Computed values

1. clean RuAl(110), surface Al atom (bonded to 6 Ru and 4 Al, and to Si of the adsorbate; 0.1 Å above the adsorbate-free surface's top heavy atom) beside intact adsorbed SiI4, coverage 1.00 per nm²: PBEsol ΔSCF on r2SCAN+rVV10 geometries (remark: its lab check passed, but had no case like this; its calibration, in a metal, may not carry over; at best metastable, as a reacted form is lower) Al 2p3/2 core-electron binding energy (CEBE) from E_F on a scale anchored to one measured line 71.98 eV
2. bare α-Al2O3(0001), surface Al atom (bonded to 3 O, and to C of the adsorbate; 0.3 Å above the adsorbate-free surface's top heavy atom) beside intact adsorbed thiophene, coverage 0.73 per nm²: HSE06 ΔSCF on r2SCAN+rVV10 geometries (remark: its lab check passed, but had no case like this; its calibration, in a metal, may not carry over) Al 2p3/2 binding energy (referenced to the vacuum level of the adsorbate-free surface, calibrated to one measured line) 78.45 eV
3. bare AlN(10-10), surface Al atom (bonded to 3 N, and to F of the adsorbate; level with the adsorbate-free surface's top heavy atom; Al-N 1.81 to 1.90 Å, Al-adsorbate F 1.82 Å; one of 2 alike) beside intact adsorbed WF6, coverage 1.08 per nm²: r2SCAN ΔSCF on r2SCAN+rVV10 geometries (remark: its lab check passed, but had no case like this; partly dissociated, with a bond stretched by over 18%; its calibration, in a metal, may not carry over; at best metastable, as a reacted form is lower) Al 2p3/2 binding energy (referenced to the vacuum level of the adsorbate-free surface, calibrated to one measured line) 78.40 eV
4. clean NiAl(110), surface Al atom (bonded to 6 Ni and 2 Al, and to N of the adsorbate; 0.4 Å above the adsorbate-free surface's top heavy atom) beside intact adsorbed Sn(NMe2)4, coverage 1.08 per nm²: r2SCAN ΔSCF on r2SCAN+rVV10 geometries (remark: its lab check passed, but had no case like this; partly dissociated, with a bond stretched by over 18%; its calibration, in a metal, may not carry over) Al 2p3/2 core-electron binding energy (CEBE) from E_F on a scale anchored to one measured line 72.66 eV